Computed values

At the vdW-DF-C09 level, SrLa2 in P-3m1, #164 shows a bulk modulus of 23 GPa. As measured, bulk Ti3Bi (phase not stated) has a band gap of 0 eV (a metal, no gap). At the DFT (PBEsol) level, a (101) slab of Ti3Bi in I4/mcm, #140 (d_slab = 11.8 Å) shows a calculated band gap of 0.00 eV. According to r2SCAN+D3(BJ), a B_Si center in InSiTe3 in P-31m, #162 (1 in every 6 substituted) (remark: doubtful) has a substitutional energy of 1.05 eV. According to r2SCAN meta-GGA, the (110) surface of NiAlP in F-43m (11.5 Å film) has a workfunction of 4.40 eV. At the DFT (PBEsol) level, Mn2Rh3Sb in P-3m1, #164 shows a D(E) averaged from about 0.2 eV below to about 0.2 eV above E_F of 0.615 states/eV per atom, a spin polarization near E_F of -3.40 % and a highest spin moment of any atom of 3.804 μB. At the r2SCAN+rVV10 level, a (110) slab of PbBrI in Pnma, #62 (d_slab = 10.0 Å) shows a VBM depth below vacuum of 6.31 eV. At the r2SCAN meta-GGA level, Pd substituting for Mo in MoO3-II in P21/m (1 in 8) (remark: doubtful: it includes the strain energy of another functional's geometry) shows a substitutional energy of 10.11 eV. According to r2SCAN meta-GGA, a neutral V-on-S antisite (4-fold site) in V4PS8 in F-43m (26-atom cell) (remark: doubtful) has a D(E) averaged from about 0.4 eV below to about 0.4 eV above E_F of 0.409 states/eV per atom, a spin polarization near E_F of -6.09 %, a total magnetic moment per cell of 4.588 μB and a highest spin moment of any atom of 1.311 μB.